Computed values

| Compound | Symmetry | Case | Functional | Remark | E_vac − E_VBM [eV] | measured |
|---|---|---|---|---|---|---|
| Lu2Si2O7 | C2/m | (110) surface, 15.9 Å film | DFT-PBE | - | 6.63 | - |
| Si3 Sn1 (100) surface | #31 | 4.0 Å thick hydrogen-passivated film | DFT (r2SCAN) | - | 5.19 | - |
| CdO | F-43m | (110) surface, 10.8 Å film | DFT-PBEsol | - | 5.81 | - |
| wurtzite mercury(II) selenide (101̄0) surface | - | 15.1 Å thick film | hybrid DFT (HSE06) | - | 5.71 | HgSe (F-43m): ionisation energy 5.8 eV (photoelectric threshold) |
| Cd1 Mg4 S5 (100) surface | #119 | 6.0 Å thick film | HSE03 | - | 6.51 | - |
| Al1 In5 Se3 Te3 | - | 2D sheet | DFT (r2SCAN) | doubtful | 5.75 | - |
| C1 K1 (100) surface | #71 | 11.7 Å thick film | HSE03 | - | 4.55 | - |
| Cd1 Hg1 Te2 (110) surface | #26 | 11.9 Å thick film | DFT (r2SCAN) | - | 5.31 | - |
| Ag3 Bi1 In2 O6 (010) surface | #12 | 10.2 Å thick film | DFT-PBEsol | - | 5.15 | - |
| Ba1 Si4 Sr1 (110) surface | #20 | 13.3 Å thick film | DFT-PBE | - | 3.01 | - |
| TlBiSeTe | R3m | (11-20) surface, 6.6 Å film | DFT-PBEsol | - | 4.42 | - |
| Sn (elemental tin) | #194 | (0001)-oriented surface, 3.8 Å thick hydrogen-passivated film | DFT-PBE | - | 4.97 | - |